First-principles data

CaMgRh2N2 (space group P4/mmm, tetragonal); PBEsol; bulk elastic modulus: 130 GPa
Sr2CuGa3 (space group P-6m2, hexagonal); SevenNet-0 (machine-learned potential); ΔH_f: -0.39 eV/atom